Crystal & Case & Theory & Remark & Result \\
\hline
Ni2In3 on ZnO(10-10) & - & r²SCAN with HSE06 band edges & this method failed its lab check & Schottky barrier height for electrons -0.07 eV; Schottky barrier height for holes 2.57 eV \\
Ru2Si contact on Si (110), with segregated Zr & - & r²SCAN with HSE06 band edges & this method failed its lab check & Schottky barrier height for electrons 0.42 eV; Schottky barrier height for holes 0.70 eV \\
NbIr contact on ZnO (000-1) & - & r²SCAN with HSE06 band edges & this method failed its lab check & Schottky barrier height for electrons 0.15 eV; Schottky barrier height for holes 2.34 eV \\
CuAl2 (211)/La2Pd2O5 (110) & - & r²SCAN+rVV10 with HSE06 band edges & this method failed a lab check: a barrier's change between two metals on one substrate & Schottky barrier height for electrons 0.57 eV; Schottky barrier height for holes 2.29 eV \\
Ni3Sb on β-Ga2O3(100) & - & r²SCAN with HSE06 band edges & this method failed its lab check & Schottky barrier height for electrons 0.89 eV; Schottky barrier height for holes 3.30 eV \\
NiSi0.5Ge0.5(010)/Si0.5Ge0.5(001) interface with Te substituted for Ge or Si & 1.62×10¹⁴ cm⁻² & HSE06 & a nearly equal site gives another shift; a lone dopant may differ; an idealized interface; the same calculation in r2SCAN failed its lab check & electron injection barrier at the contact 0.35 eV; SBH for holes 0.57 eV \\
PrCd (111)/Nb2O5 (100) & - & r²SCAN+rVV10 with HSE06 band edges & this method failed a lab check: a barrier's change between two metals on one substrate; 4f levels left out & Schottky barrier height for electrons 0.23 eV; Schottky barrier height for holes 3.88 eV \\
ZrNi3 contact on F-terminated diamond (001) & - & r²SCAN with HSE06 band edges & this method failed its lab check & Schottky barrier height for electrons 1.12 eV; Schottky barrier height for holes 4.17 eV \\
Rh3Te2 contact on β-Ga2O3 (100) & - & r²SCAN with HSE06 band edges & this method failed its lab check & Schottky barrier height for electrons 0.87 eV; Schottky barrier height for holes 3.32 eV \\
CaAg (010)/AlF3 (0001) & - & r²SCAN+rVV10 with HSE06 band edges & this method failed a lab check: a barrier's change between two metals on one substrate & Schottky barrier height for electrons 2.61 eV; Schottky barrier height for holes 8.14 eV \\
PdTe2 (0001)/CaAgP (10-10) & - & r²SCAN+rVV10 with HSE06 band edges & this method failed a lab check: a barrier's change between two metals on one substrate & Schottky barrier height for electrons 0.17 eV; Schottky barrier height for holes -0.03 eV \\
VIr on GaN(0001) & - & r²SCAN with HSE06 band edges & this method failed its lab check & Schottky barrier height for electrons 1.15 eV; Schottky barrier height for holes 2.01 eV \\
ZrSi2 contact on ZnS (110) & - & r²SCAN with HSE06 band edges & this method failed a lab check: a barrier's change between two contacts on one III–V crystal; this method failed a lab check: a barrier's change between two nitrides or other such compounds on Si or Ge & Schottky barrier height for electrons 1.16 eV; Schottky barrier height for holes 2.19 eV \\
β-YF3-type YF3 (111)–Cd (0001) interface & - & r²SCAN+rVV10 with HSE06 band edges & - & Schottky barrier height for electrons 3.88 eV \\
P4/nmm TaMoN(001) on I4/mmm Ba3In2O6(001) & - & r²SCAN+rVV10 with HSE06 band edges & this method failed a lab check: a barrier's change between two metals on one substrate & Schottky barrier height for electrons -0.59 eV; Schottky barrier height for holes 2.71 eV \\
1L-GaS supported on ZrSiSe & - & r²SCAN+rVV10 with HSE06 band edges & this method failed a lab check: a barrier's change between two contacts, against spectra & Schottky barrier height for electrons 1.345 eV; Schottky barrier height for holes 1.93 eV \\
Lu3Si5 contact on Si (001) & - & r²SCAN with HSE06 band edges & this method failed its lab check & Schottky barrier height for electrons 0.05 eV; Schottky barrier height for holes 1.07 eV \\
tetragonal MoO2 (001)/GeS (001) & - & r²SCAN+rVV10 with HSE06 band edges & this method failed a lab check: a barrier's change between two metals on one substrate & Schottky barrier height for electrons 1.36 eV; Schottky barrier height for holes 0.32 eV \\
Fe4N (110)/BaMg2P2 (0001) & - & r²SCAN+rVV10 with HSE06 band edges & this method failed a lab check: a barrier's change between two metals on one substrate & Schottky barrier height for electrons 0.32 eV; Schottky barrier height for holes 1.43 eV \\
β-YF3-type YF3 (111)–Rh (111) interface & - & r²SCAN+rVV10 with HSE06 band edges & - & Schottky barrier height for electrons 4.46 eV \\
Y3Si5 contact on InAlP2 (001) & - & r²SCAN with HSE06 band edges & this method failed a lab check: a barrier's change between two contacts on one III–V crystal; this method failed a lab check: a barrier's change between two nitrides or other such compounds on Si or Ge & Schottky barrier height for electrons 1.08 eV; Schottky barrier height for holes 1.15 eV \\
Sc3CoC4 on AlGaN2(000-1) & - & r²SCAN with HSE06 band edges & this method failed its lab check & Schottky barrier height for electrons 2.20 eV; Schottky barrier height for holes 1.99 eV \\
amorphous SmTaO4 on GaN & - & r²SCAN with hybrid band edges & a learned potential made the glass; this method failed a lab check: barrier for electrons; 4f levels left out & E_c(insulator) - E_c(semiconductor) 1.673 eV \\
type-B NiSi2(111)/Si(111) interface with P substituted for Si & 1.95×10¹⁴ cm⁻² & r2SCAN & a lone dopant may differ; an idealized interface; this method failed its lab check & electron injection barrier at the contact 0.11 eV; SBH for holes 0.67 eV \\